First-principles data

Task: estimate the DFT (r2SCAN) result for In on Ga's site at the threading edge (a-type) dislocation in GaN (P63mc) (Burgers vector 1/3⟨11-20⟩, line along [0001], glide plane (1-100), core structure: 8 ring, one defect per 10.4 Å of line).
Answer: distance between indium and its closest atom in the bulk, charge 0 2.11 Å, net charge on the indium atom from Löwdin population analysis, for the bulk defect with total charge 0 0.99 e and defect-induced volume change upon relaxation in the bulk, charge 0 7.5 Å3

Q: What does DFT (PBEsol) give for In_Ta at the 1/2⟨111⟩ screw dislocation in Ta (Im-3m) (Burgers vector b = 1/2⟨111⟩, ξ = ⟨111⟩, linear defect density of 1 per 8.5 Å)?
A: The nearest-neighbor distance of In at the dislocation core is 2.83 Å, the Löwdin atomic charge of In at the dislocation core is -0.73 e, the distance r from the core center, most stable site is 3.0 Å and the excess Voronoi volume of the lowest-energy site, evaluated in the undecorated dislocation core is 0.6 %.